Simulation summary

crystal; space group; system; method; remark; result
Zr₅Mo; P4/mmm; (101) surface, 9.5 Å film; SOGGA; -; DOS within ~0.2 eV of EF 1.536 states/eV per atom
AuCu₂Zn; I4/mmm; (100) surface, 7.5 Å film; PBEsol+D3; doubtful: the k-mesh, or the interpolation on it, may be too coarse; DOS within ~0.2 eV of EF 0.316 states/eV per atom
ZrIrPdAl; F-43m; (110) surface, 4.5 Å film; LDA; -; DOS within ~0.2 eV of EF 0.779 states/eV per atom
Zr₂InAl; Pmmm; -; AM05; -; "DOS within ~0.2 eV of EF 0.744 states/eV per atom; average Fermi velocity 4.001 10⁵ m/s; arithmetic mean of the Voigt and Reuss shear moduli 53.57 GPa; VRH-averaged elastic modulus E 137.7 GPa; Hill-averaged Poisson ratio 0.285; polycrystalline longitudinal elastic wave velocity vl 5.164 km s⁻¹"
ZrTi₄; I4/m; (001) surface, 8.3 Å film; optB88-vdW; -; DOS within ~0.2 eV of EF 1.923 states/eV per atom
FeIr₃Ga₂; P4/mmm; (101) surface, 11.4 Å film; optB88-vdW; -; "DOS within ~0.2 eV of EF 0.534 states/eV per atom; electron spin polarization in an energy window around EF -27.29 %; largest single-site spin moment (m_max) 3.034 μB"
LaIr₂GeSi; I4mm; -; HISS; -; DOS within ~0.2 eV of EF 0.224 states/eV per atom
MnFeNiGa; F4̄3m; (110) surface, 4.0 Å film; LDA; -; "DOS within ~0.2 eV of EF 1.382 states/eV per atom; electron spin polarization in an energy window around EF -61.66 %; largest single-site spin moment (m_max) 3.673 μB"